DFT results

r2SCAN meta-GGA predicts that interstitial H in a non-crystalline In-Mg-Zn mixed oxide (In:Mg:Zn = 3:1:2 by moles of metal) (remark: a learned potential made the glass; not checked against measurements) has a standard deviation over sites of the lowest single-hop barrier (charge +1, the proton moves to another O) of 0.26 eV.